First-principles data

compound, symmetry, case, theory, remark, result, experiment
CdZnSSe, "Pmn21, no. 31", -, DFT (r2SCAN), -, lattice constant a 4.073 Å; lattice constant b 7.065 Å; lattice constant c 6.667 Å; density 4.999 g/cm³; mean distance to the nearest neighbour 2.413 Å; mean distance from Zn to its 4 nearest neighbours 2.434 Å, -
trigonal silver dicyanamide (AgC2N3), -, -, DFT (r2SCAN), -, lattice constant a 3.531 Å; lattice constant c 23.85 Å; density 3.365 g/cm³; mean distance to the nearest neighbour 1.334 Å; shortest distance from Ag to its first shell of neighbours 2.054 Å; longest distance from Ag to its first shell of neighbours 2.054 Å, "a = 3.601, c = 22.868 Å (single crystal, X-ray diffraction)"
ZnV2O6, "C2, no. 5", +1.5% isotropic strain within the (100) plane, DFT (PBEsol), doubtful, lattice constant a 9.938 Å; strain normal to the (100) plane 0.806 %, -
W4GeSi7, Pmm2, -, DFT (r2SCAN), -, lattice constant a 3.226 Å; lattice constant b 6.455 Å; lattice constant c 7.847 Å; density 10.21 g/cm³; mean distance to the nearest neighbour 2.586 Å, -
GaBP2, "R3m, no. 160", +3% isotropic strain within the (0001) plane, DFT (r2SCAN), -, lattice constant a 3.634 Å; lattice constant c 17.44 Å; density 3.559 g/cm³; mean distance to the nearest neighbour 2.097 Å; shortest distance from B to its first shell of neighbours 1.959 Å; longest distance from B to its first shell of neighbours 2.185 Å, -
Rb4I3BrF4, Amm2, +0.5% uniaxial strain along [001], DFT (r2SCAN), -, lattice constant a 5.839 Å; lattice constant b 5.840 Å; lattice constant c 20.88 Å; density 4.099 g/cm³; mean distance to the nearest neighbour 2.643 Å; shortest distance from F to its first shell of neighbours 2.474 Å, -
Au2Ge2BiSb, "Pm, no. 6", under uniaxial strain of +0.5% in the [001] direction, DFT (r2SCAN), -, lattice constant a 5.007 Å; density 10.58 g/cm³; mean distance to the nearest neighbour 2.696 Å; shortest distance from Ge to its first shell of neighbours 2.604 Å; longest distance from Ge to its first shell of neighbours 2.658 Å, -
KB3S5, "P1, no. 1", -, DFT (r2SCAN), -, lattice constant a 5.481 Å; lattice constant b 6.072 Å; lattice constant c 6.206 Å; density 2.050 g/cm³; mean distance to the nearest neighbour 1.977 Å, -
Li3N, "Pm-3m, no. 221", -, DFT (PBEsol), -, lattice constant a 3.856 Å; density 1.009 g/cm³; mean distance to the nearest neighbour 1.928 Å; shortest distance from Li to its first shell of neighbours 1.928 Å; longest distance from Li to its first shell of neighbours 1.928 Å, Li3N (P6/mmm): density = 1.28 g/cm³
GaAl3N3P, Amm2, -, DFT (PBEsol), -, lattice constant a 3.294 Å; lattice constant b 6.708 Å; lattice constant c 9.232 Å; density 3.642 g/cm³; mean distance to the nearest neighbour 1.984 Å, -
CaMgSeS, "Amm2, no. 38", under uniaxial strain of -1.2% in the [010] direction, hybrid DFT (HSE06), -, lattice constant a 5.662 Å; lattice constant b 4.123 Å; lattice constant c 16.31 Å; density 3.060 g/cm³; mean distance to the nearest neighbour 2.585 Å; shortest distance from Ca to its first shell of neighbours 2.740 Å, -
HgSnSe, "Cmme, no. 67", +2% isotropic strain within the (001) plane, r²SCAN+rVV10, -, lattice constant a 6.029 Å; lattice constant b 6.127 Å; lattice constant c 8.903 Å; density 8.044 g/cm³; mean distance to the nearest neighbour 2.836 Å; shortest distance from Hg to its first shell of neighbours 3.015 Å, -
LaIr2B2C, "I4/mmm, no. 139", -, DFT (r2SCAN), -, lattice constant a 3.876 Å; lattice constant c 10.48 Å; density 11.74 g/cm³; mean distance to the nearest neighbour 1.959 Å, -
Ca6Al2O, C2/m, -, DFT (PBEsol), -, lattice constant a 11.68 Å; lattice constant b 7.071 Å; lattice constant c 7.123 Å; density 2.209 g/cm³; mean distance to the nearest neighbour 2.567 Å; β of the conventional cell 127.5 °, -
Ga5AlP3As3, "P3m1, no. 156", -, DFT (r2SCAN), -, lattice constant a 3.934 Å; lattice constant c 19.27 Å; density 4.458 g/cm³; mean distance to the nearest neighbour 2.394 Å, -
LiNbO3-type MgTiO3, R3c, -, DFT (r2SCAN), -, lattice constant a 5.069 Å; lattice constant c 13.74 Å; density 3.916 g/cm³; mean distance to the nearest neighbour 1.888 Å, "a = 5.077, c = 13.716 Å (LiNbO3-type, quenched from 21 GPa and 1600 °C, measured at ambient pressure, powder X-ray diffraction); MgTiO3 (hexagonal, R-3): density = 3.91 g/cm³"